* gaseous Mo(CO)(NO), name: carbonyl(nitrosyl)molybdenum: binary-encounter-Bethe (BEB) theory on G0W0 levels//ωB97X-D3(BJ) (remark: not checked against measurements; a ground state's spin is unsure) total electron ionization (EI) cross-section maximum 13.7 Å², electron energy E$_{max}$ at peak ionization cross section 76 eV
* HfZrO$_{4}$ (HZO) [Pc, monoclinic], complex of a Si substitutional on Hf and a N substitutional on O (Si$_{Hf}$–N$_{O}$), polar orthorhombic phase, Hf and Zr in alternate (001) planes, charge 0, spin 1/2, on the O site with 2 Hf and 1 Zr at a mean 2.11 Å, about C1 symmetry, nucleus: O with 1 Si at 1.72 Å, 1 Hf at 2.18 Å and 1 Zr at 2.52 Å, 2.4 Å from the atom with the most spin: DFT-HSE06 (remark: this charge is never the stable one) local p-channel spin population (PAW-sphere projection) 0.063 electrons